First-principles data

Compound  System  Theory  Remark  Result
amorphous HfO₂ with 6.7 OH per 100 Å² of surface  reaction Hf(NMe2)4 → HfC8H24N4(H)* (in which the surface's O-H bond parts, with what it took from the surface in brackets; Hf(NMe2)4 = tetrakis(dimethylamido)hafnium) at a full inhibitor layer of butanoic acid (bound by nPrCOOH + OH* → C4H7O2* + H2O; 5.0 per nm²), cell footprint 1.19 nm²  r2SCAN+rVV10  not checked against measurements; a product has no bond to the surface, and might desorb; a surface atom is drawn up, over an unknown barrier; one patch of a glass that a learned potential made  reaction energy (from the separated reactants to the adsorbed products) 2.33 eV
amorphous SiO₂ with 4.1 OH per 100 Å² of surface  reaction O-[C4H12NSi]* + Mo(NMe2)4 → O-Mo(NMe2)3* + [C4H12NSi]NMe2 (Mo(NMe2)4 = tetrakis(dimethylamido)molybdenum) at a full inhibitor layer of bis(dimethylamino)dimethylsilane (bound by SiMe2(NMe2)2 + H* → SiC4H12N* + C2H7N; 2.1 per nm²), 10 Pa gas pressure, 1.45 nm² cell  transition-state theory on optB88-vdW//r2SCAN+rVV10  not checked against measurements; from a constrained structure, not a true saddle; one patch of a glass that a learned potential made; the slab has a lower form; with estimated vibrations  log10 of the rate constant of the reaction from the adsorbed state in s⁻¹ (250 °C) -18.3
W (110), bare  reaction Mo(CO)6 → Mo(CO)5* + CO* at a full inhibitor layer of (dimethylamino)dimethyl(octyl)silane (bound by SiMe2(nOct)(NMe2) → SiC11H26N* + CH3*; 1.3 per nm²), less one molecule per cell,, 10 Pa gas pressure, 1.48 nm² cell  transition-state theory on r2SCAN+rVV10  not checked against measurements; an upper limit; with estimated vibrations  log10 of the net rate per site in s⁻¹, ignoring competing reactions (150 °C) 4.2; log10 of the net rate per site in s⁻¹, ignoring competing reactions (250 °C) 4.2; log10 of the net rate per site in s⁻¹, ignoring competing reactions (350 °C) 4.1
bare TiN(100) slab  reaction RuO4 → RuO3* + O* at a full inhibitor layer of 3-hexyne (bound by hexyne → C6H9* + ½ H2; 2.8 per nm²), less one molecule per cell,, 10 Pa gas pressure, 1.78 nm² cell  transition-state theory on r2SCAN+rVV10  not checked against measurements; from a constrained structure, not a true saddle; its electronic state is in doubt; no saddle was found; other bonds change too; with estimated vibrations  log10 of the net rate per site in s⁻¹, ignoring competing reactions (150 °C) 4.3; log10 of the net rate per site in s⁻¹, ignoring competing reactions (250 °C) 4.3; log10 of the net rate per site in s⁻¹, ignoring competing reactions (350 °C) 4.2
Ru (0001), bare  reaction Hf(MeCp)2Me2 → Hf(MeCp)Me2* + MeCp* (Hf(MeCp)2Me2 = dimethylbis(methylcyclopentadienyl)hafnium) at a full inhibitor layer of butanethiol (bound by BuSH → C4H9S* + ½ H2; 5.7 per nm²), less one molecule per cell,, 10 Pa gas pressure, 1.57 nm² cell  transition-state theory on r2SCAN+rVV10  not checked against measurements; from a constrained structure, not a true saddle; the final products' energy is unknown; with estimated vibrations  log10 of the net rate per site in s⁻¹, ignoring competing reactions (150 °C) -58.0; log10 of the net rate per site in s⁻¹, ignoring competing reactions (250 °C) -47.4; log10 of the net rate per site in s⁻¹, ignoring competing reactions (350 °C) -40.2
Cu (111), bare  tricarbonyl(1,3-cyclohexadiene)ruthenium adsorbed on a full inhibitor layer of acetic acid (bound by AcOH → C2H3O2* + ½ H2; 6.7 per nm²), 10 Pa gas pressure, 1.48 nm² cell  transition-state theory on r2SCAN+rVV10  not checked against measurements; with estimated vibrations  log10 of the equilibrium fractional coverage by the intact molecule, ignoring reactions (250 °C) -11.0
pristine C54-TiSi₂(001)  reaction Hf(NMe2)4 → C8H23HfN4* + H* (by C-H scission; Hf(NMe2)4 = tetrakis(dimethylamido)hafnium) at a full inhibitor layer of acetic acid (bound by AcOH → C2H3O2* + H*; 3.2 per nm²), less one molecule per cell,, cell footprint 1.57 nm²  rev-vdW-DF2//r2SCAN+rVV10  not checked against measurements; the slab has a lower form  activation barrier (from the adsorbed state) 1.54 eV